Calculated properties

monoclinic hafnium(IV) oxide, pair made of a Lu atom occupying a Hf lattice site and a Si atom occupying a Hf lattice site, charge 0, spin 1/2, about C1 symmetry, nucleus: Hf with 7 O at 2.05 to 2.23 Å, 2.16 Å from the atom with the most spin by HSE06 (remark: a lower, rearranged state exists; the isotropic part lacks core polarization) -> ¹⁷⁷Hf isotropic hyperfine parameter a_iso -9.29 MHz, axial part (A∥ − A_iso)/2 of the ¹⁷⁷Hf hyperfine tensor -0.46 MHz
ordered Hf0.5Zr0.5O2 [Pc, no. 7], pair made of a La atom occupying a Zr lattice site and a W atom occupying a Hf lattice site, polar orthorhombic phase, Hf and Zr in alternate (001) planes, charge -1, spin 1, about C1 symmetry, nucleus: Hf with 7 O at 2.02 to 2.26 Å, 3.47 Å from the atom with the most spin by HSE06 (remark: hardly checked against measurements for such a metal; the isotropic part lacks core polarization) -> ¹⁷⁷Hf isotropic hyperfine parameter a_iso 5.48 MHz, axial part (A∥ − A_iso)/2 of the ¹⁷⁷Hf hyperfine tensor 0.26 MHz